First-principles data

Compound & Space group & System & Functional & Remark & EA [eV] \\
\hline
H2CrO2 & Cmc21 & nanosheet, 1L & HSEsol & not the ground state & 1.6 \\